Compound; Theory; Remark; Result
MoO2Br* on Mo(321); rev-vdW-DF2; some starts fell apart, so it may be short-lived; "shortest Mo(adsorbate)–Mo(surface) bond length 2.49 Å; smallest bond length between Br of the adsorbate and Mo of the surface 2.68 Å; smallest bond length between O of the adsorbate and Mo of the surface 1.99 Å; d(Mo–Br) in the adsorbate 2.64 Å; longest Mo-O bond length in the adsorbate 2.07 Å"
MoO2(NH2)Cl2 adsorbed on Mo/N-terminated β-Mo2N(001); rev-vdW-DF2; -; "shortest Mo(adsorbate)–Mo(surface) bond length 2.73 Å; smallest bond length between Cl of the adsorbate and Mo of the surface 2.42 Å; smallest bond length between N of the adsorbate and Mo of the surface 2.12 Å; smallest bond length between O of the adsorbate and Mo of the surface 1.93 Å; longest Mo-Cl bond length in the adsorbate 2.63 Å; d(Mo–N) in the adsorbate 2.17 Å"